Calculated properties

monoclinic HfO2, nearest-neighbor Sr_Hf–N_O pair, charge -1, on the O site with 3 Hf at 2.04 to 2.14 Å, atom: Hf with 6 O at 1.96 to 2.40 Å and 1 N at 2.10 Å, 2.1 Å from the defect | r2SCAN meta-GGA | ground-state Bader charge of Hf 2.55 e | change in Hf Bader charge relative to the perfect crystal -0.10 e
wurtzite ZnO(10-10) hydroxylated to 3.0 terminal and 3.0 bridging OH plus 3.0 adsorbed H2O per nm², surface O atom (bonded to Zn, and to Ti of the adsorbate; 0.1 Å above the adsorbate-free surface's top heavy atom) beside the adsorbed product of the step O-H* + Ti(OiPr)4 → O-Ti(OiPr)3* + iPrOH, coverage 0.75 × 10¹⁴ cm⁻² | r²SCAN on r²SCAN+rVV10 geometries (remark: the product may have lower forms) | Bader charge on O in the ground state -1.12 e | O Bader charge (core-hole state, incl. hole charge) -0.69 e
reaction Ir(cod)(Cp)* → Ir(cod)* + (Cp)* on Ir(211) precovered with 7.7 O per nm², 1.82 nm² cell, cod: 1,5-cyclooctadiene | RPBE//rev-vdW-DF2 (remark: any barrier to entering the layer is left out; DFT didn't follow the whole path) | ETS − E(gas-phase reactant) 1.01 eV
amorphous Al2O3 on amorphous In3GaZn2O8, O atom (bonded to 1 Ga at 1.91 Å, 1 Zn at 1.94 Å and 1 In at 2.24 Å; 3.0 Å from the defect's centre; 2.6 Å into the amorphous In3GaZn2O8 from the interface) at an O vacancy with added N (charge +1; 0.1 Å into the amorphous In3GaZn2O8 from the interface) in a stack | HSE06 hybrid DFT (remark: one small model of the interface) | q_IAO(O) in the ground state -0.97 e
an extra Zn atom in amorphous SnO2, charge +2, mean over cells | DD-PBE0 on r²SCAN geometries (remark: not checked against measurements; a learned potential made the glass; may be too low, as a lower state was found) | energy barrier to migrate 10 Å from the most stable site 2.47 eV
4H-SiC(000-1) with one H on each top C atom, etch step (*Si)3CH + Br(g) → (*Si)3C• + HBr(g) (Br• taking H), surface unit cell of 0.98 nm² | r²SCAN+rVV10 (remark: on the hexagonally stacked one of this polytype's two terraces; without the halogen atom's spin-orbit coupling) | reaction ZPE change, ΔZPE_rxn (separated products minus separated reactants) -0.13 eV
single layer Sn2STe of SnS type (upper: Sn and S, lower: Sn and Te), homogeneous polarization reversal with the lattice held fixed | HSE06 on r²SCAN+rVV10 geometries (remark: not checked against measurements; not at this method's own saddle) | E_barrier (polarization switching) 186.68 meV per 4-atom cell
reaction Cu(dmap)2* → Cu(dmap)* + dmap* on Al-terminated θ-CuAl2(001), dmap: 1-dimethylamino-2-propoxide | harmonic transition-state theory on r²SCAN+rVV10//rev-vdW-DF2 (remark: the same calculation in rev-vdW-DF2 missed its lab check on barriers) | base-10 logarithm of the per-site reverse rate constant in s⁻¹ at 300 °C and unit coverages 0.2
amorphous oxide of Ga and Zn in the atomic ratio 1:1, O atom (neighbours Ga at 1.91 Å (which has 4 O), Ga at 1.92 Å (4 O), Zn at 1.98 Å (4 O), Zn at 2.25 Å (4 O)), defect-free quenched configuration #2, spectral broadening 1 eV, measured ZnO peak used as the energy calibration standard | LAK with a full core hole on r²SCAN geometries (remark: not checked against measurements; a learned potential made the glass) | O K-edge XAS peak cross-section (1st of 2 peaks) 1.34 Mb | oxygen K-edge photoabsorption cross section at peak 2 of 2 0.38 Mb
GaN(10-10) with one NH2 adsorbed at each top-layer Ga site and one H at each top-layer N site, C atom (in C6H18HfN3; bonded to 3 H and N; one of 6 alike) of the adsorbed product of the step N-H* + Hf(NMe2)4 → N-Hf(NMe2)3* + HNMe2, coverage 1.01 × 10¹⁴ cm⁻² | PBEsol ΔSCF on r²SCAN+rVV10 geometries (remark: not checked against measurements; the product may have lower forms) | core-level shift of C 1s, referenced to C bonded to 3 H and N in isolated Hf(NMe2)4, mean of 8 such atoms -1.55 eV
the gas-phase protolysis Rh(EtCp)(cod) + HI → Rh(cod)I + EtCpH, EtCpH: 1-ethylcyclopentadiene, cod: 1,5-cyclooctadiene | PBE0-D3(BJ)//ωB97X-D3(BJ) (remark: the same calculation in ωB97M-V missed its lab check on transition metals' reaction enthalpies) | molar reaction enthalpy ΔrH at T = 298 K 48.6 kJ/mol
pristine TiN (100) facet, C atom (in C3H8N; bonded to 3 H and C) of the adsorbed product of the step Zr(NEtMe)4 → Zr(NEtMe)3* + NEtMe*, coverage 0.86 × 10¹⁴ cm⁻² | r²SCAN ΔSCF on r²SCAN+rVV10 geometries (remark: its lab check passed, but had no case like this; the product may have lower forms; the hole is probably overscreened in this small cell) | EB(C 1s) (EF = 0, calibrated to one experimental line) 285.90 eV